Computed values

When Sb on S's site in CdGaSbS in R3m (in the growth that favours it most) is calculated with r2SCAN+rVV10 with HSE06 band edges, the defect formation energy with E_F halfway between the VBM and CBM is 0.37 eV.